r²SCAN gives V_O+2H near the interface of a-SiO2 on a-InGaZnO4 (model 2) (1.2 Å deep in a-InGaZnO4, measured from interface 1) (remark: one site in one model; a metastable level in HSE06; the glass itself may hold the carrier; the passivant doesn't stay bonded at the defect; includes a wider rearrangement of the stack; the same calculation in HSE06 missed its lab check) an E(+3/+2) − E_V, with E_V of amorphous InGaZnO4 of 0.37 eV.

HSE predicts that H_i near the a-Al2O3/a-InGaZnO4 interface (z = 2.2 Å into a-InGaZnO4 (z = 0 at interface 2), nearest bonded atoms 1 O at q = +1 and 1 In at q = -1) (remark: one site in one model; one charge is only metastable; the glass itself may hold the carrier; this method missed its lab check) has an E(+1/-1) − E_V, with E_V of amorphous InGaZnO4 of 3.46 eV, an E_c − E(+1/-1), amorphous InGaZnO4 of -0.83 eV, an E(+1/-1) − E_V, with E_V of amorphous Al2O3 of 3.35 eV and an E_c − E(+1/-1), amorphous Al2O3 of 2.09 eV.

TASK gives O vacancy with added F near the amorphous HfO2/amorphous InGaZnO4 interface (1.0 Å deep in a-InGaZnO4, measured from interface 1) (remark: one site in one model; one charge is only metastable; includes a wider rearrangement of the stack; the same calculation in HSE06 missed its lab check) an E(+1/0) − E_V, with E_V of amorphous InGaZnO4 of 3.94 eV.